Calculations on Ni3(BO3)2 (space group Pnnm) with r²SCAN0 yield a computed smallest direct gap of 6.90 eV. Calculations on gadolinium aluminate perovskite (space group Pnma) with vdW-DF3-opt2 yield a ΔH_f of -3.5 eV atom⁻¹. In experiments on it, the formation enthalpy is -1785 kJ/mol, or -3.7001 eV/atom (perovskite, 298 K).